formula & space group & functional & result \\
\hline
monoclinic potassium tetrathionate (KS$_{2}$O$_{3}$) & Cc, monoclinic & r²SCAN & K 3p electron count per atom (filled states) 6.0; occupied K 3p band center relative to the valence band maximum -11.60 eV; S 3p electron count per atom (filled states) 2.7; occupied S 3p band center relative to the valence band maximum -3.47 eV; O 2p electron count per atom (filled states) 4.9; occupied O 2p band center relative to the valence band maximum -3.27 eV \\
rhombohedral neptunium chloride (NpCl$_{6}$) & R$\bar{3}$, rhombohedral & r2SCAN+rVV10 & Np 6d electron count per atom (filled states) 2.6; Np 5f electron count per atom (filled states) 3.8; occupied Np 5f band center relative to the valence band maximum -0.93 eV; Cl 3p electron count per atom (filled states) 5.1; occupied Cl 3p band center relative to the valence band maximum -1.33 eV \\
tetragonal La-Ni-Ga compound La$_{5}$Ni$_{2}$Ga & I4/mcm, tetragonal & r²SCAN & Ga 4s electron count per atom (filled states) 1.2; centre of gravity of the occupied Ga 4s states with respect to the Fermi energy -5.83 eV; Ga 4p electron count per atom (filled states) 2.2; centre of gravity of the occupied Ga 4p states with respect to the Fermi energy -1.19 eV \\
hexagonal Hf$_{4}$GaAsN$_{2}$ & P$\bar{6}$m2, hexagonal & r²SCAN & As 4s electron count per atom (filled states) 1.4; centre of gravity of the occupied As 4s states with respect to the Fermi energy -11.91 eV; As 4p electron count per atom (filled states) 3.7; centre of gravity of the occupied As 4p states with respect to the Fermi energy -3.75 eV; N 2p electron count per atom (filled states) 4.0; centre of gravity of the occupied N 2p states with respect to the Fermi energy -5.86 eV \\
rhombohedral protactinium neptunium nitride (Pa$_{6}$NpN$_{12}$) & R$\bar{3}$, rhombohedral & r²SCAN & Np 5f electron count per atom (filled states) 3.8; occupied Np 5f band center relative to the valence band maximum -1.15 eV; N 2p electron count per atom (filled states) 3.7; occupied N 2p band center relative to the valence band maximum -2.21 eV \\
orthorhombic Zr-Ag-Zn compound Zr$_{2}$Ag$_{4}$Zn$_{3}$ & Fmmm, orthorhombic & r²SCAN & Zr 4d electron count per atom (filled states) 3.4; centre of gravity of the occupied Zr 4d states with respect to the Fermi energy -1.91 eV; Ag 4d electron count per atom (filled states) 9.8; centre of gravity of the occupied Ag 4d states with respect to the Fermi energy -5.27 eV; Zn 3d electron count per atom (filled states) 10; centre of gravity of the occupied Zn 3d states with respect to the Fermi energy -7.54 eV \\
rhombohedral lanthanum praseodymium zirconium oxide (La$_{3}$PrZr$_{4}$O$_{14}$) & R$\bar{3}$m, rhombohedral & r²SCAN & La 5d electron count per atom (filled states) 1.1; occupied La 5d band center relative to the valence band maximum -2.27 eV; La 4f electron count per atom (filled states) 0.2; occupied La 4f band center relative to the valence band maximum -1.23 eV; Pr 5d electron count per atom (filled states) 1.1; occupied Pr 5d band center relative to the valence band maximum -2.27 eV \\
tetragonal Ti-Nb-Pt compound TiNbPt$_{6}$ & P4/mmm, tetragonal & r²SCAN & Ti 3d electron count per atom (filled states) 2.7; centre of gravity of the occupied Ti 3d states with respect to the Fermi energy -3.42 eV; Nb 4d electron count per atom (filled states) 4.1; centre of gravity of the occupied Nb 4d states with respect to the Fermi energy -4.18 eV; Pt 5d electron count per atom (filled states) 8.9; centre of gravity of the occupied Pt 5d states with respect to the Fermi energy -4.35 eV \\
monoclinic rubidium nickel manganese sulfide (RbNiMnS$_{3}$) & P2$_{1}$/m, monoclinic & r²SCAN & Rb 4p electron count per atom (filled states) 6.0; centre of gravity of the occupied Rb 4p states with respect to the Fermi energy -11.46 eV; Ni 3d electron count per atom (filled states) 8.6; centre of gravity of the occupied Ni 3d states with respect to the Fermi energy -2.56 eV; Mn 3d electron count per atom (filled states) 5.2; centre of gravity of the occupied Mn 3d states with respect to the Fermi energy -3.38 eV \\
SrNiAu11 & C2/m & r²SCAN & Ni 3d electron count per atom (filled states) 8.9; centre of gravity of the occupied Ni 3d states with respect to the Fermi energy -1.23 eV; Au 5d electron count per atom (filled states) 9.8; centre of gravity of the occupied Au 5d states with respect to the Fermi energy -4.27 eV \\
triclinic C$_{6}$H$_{14}$I$_{4}$N$_{2}$O$_{2}$Zn & P$\bar{1}$, triclinic & r2SCAN+rVV10 & N 2p electron count per atom (filled states) 3.9; occupied N 2p band center relative to the valence band maximum -8.71 eV; H 1s electron count per atom (filled states) 0.5; occupied H 1s band center relative to the valence band maximum -7.61 eV; Zn 3d electron count per atom (filled states) 10; occupied Zn 3d band center relative to the valence band maximum -5.83 eV \\
orthorhombic Ba-In-Al compound Ba$_{8}$InAl$_{2}$ & Immm, orthorhombic & r²SCAN & Al 3p electron count per atom (filled states) 3.5; centre of gravity of the occupied Al 3p states with respect to the Fermi energy -0.77 eV \\